At the r2SCAN shifted to the HSE06 gap level, Cs2HPO3 (Pnma) shows a refractive index n along [100] at λ = 589 nm of 1.62, a real part of the refractive index for E ∥ b at 589 nm of 1.61 and an index of refraction along c at a wavelength of 589 nm of 1.61.
At the r2SCAN+rVV10 shifted to the HSE06 gap level, InSnS2Br (P21/m) shows a refractive index at 589 nm for light polarized almost perpendicular to the bc plane of 2.61, a n(589 nm) at 6° from c of 2.69 and a real part of the refractive index for E ∥ b at 589 nm of 2.88.
At the r2SCAN+rVV10 shifted to the HSE06 gap level, Tl2AgNp3S8 (Cm) shows a real part of the refractive index for E ∥ b at 589 nm of 2.37, a refractive index at 589 nm for light polarized almost perpendicular to the bc plane of 2.41 and a n(589 nm) at 8° from c of 2.72.
According to r2SCAN+rVV10 shifted to the HSE06 gap, GaSiSe (R-3m) has a refractive index for 589 nm light polarised normal to the c axis of 3.14 and an index of refraction along c at a wavelength of 589 nm of 3.20.